spinel CuRh₂S₄ | DFT (r2SCAN) | solar-weighted absorptance of a planar surface 60 % | daylight transmittance at a film thickness of 200 nm 0.0 % | second-highest principal plasma energy divided by the highest 1
Ti₄GeC₃ (space group R3̄m) | DFT (r2SCAN) | atomic volume 12 Å^3/atom
ScPdH₃ (space group Cmcm) | anisotropic Eliashberg theory in r2SCAN | anisotropic Migdal–Eliashberg critical temperature Tc calculated with r²SCAN 10.2 K
calcite-type AlBO3 (space group R-3c) | DFT (r2SCAN) | D_calc 3.60 g cm⁻³ | decomposition energy (negative if stable) 1 meV/atom | cohesive energy 6.62 eV per atom
K₂ThWO₆ (space group Fm3̄m) | DFT (r2SCAN) | highest Γ-point phonon frequency without LO–TO splitting 892 cm-1 | Raman shift of the strongest line from 120 to 400 cm⁻¹ 398 cm-1 | differential Raman cross-section per unit volume of the most intense peak between 120 and 400 cm⁻¹ 67.8 10⁻⁹ per cm and steradian | Raman efficiency summed over all non-longitudinal modes between 120 and 400 cm⁻¹ 82.3 10⁻⁹ per cm and steradian | fraction of the full spectrum's integrated Raman intensity due to the strongest line from 120 to 400 cm⁻¹ 21 %
Li2Ba3CuAs3 (space group P-6m2) | r2SCAN+rVV10 | net magnetic moment μ 0.0 μB per atom
tetradymite-type Sb₂Te₂S | r2SCAN, of the electrons alone, at long wavelengths | index of refraction 4.602 | birefringence Δn 1.706
SrPtAs (space group P6₃/mmc) | linear response in PBEsol | electron-phonon interaction constant λ 0.82
Zr₄CoGe (space group I422) | DFT (r2SCAN) | net magnetic moment μ 0.0 μB per atom
Rb₂Pd₃S₄ (space group Fmmm) | hybrid DFT (HSE06) | theoretical band gap 2.2 eV
Ir2PtBe (space group P4mm) | DFT (r2SCAN) | D_calc 19.09 g cm⁻³ | decomposition energy (negative if stable) 150 meV/atom | cohesive energy 6.19 eV per atom | DOS at the Fermi level 0.94 per eV per atom
TlSe-type InGaSe₂ | hybrid DFT (HSE06) | theoretical smallest direct gap 0.17 eV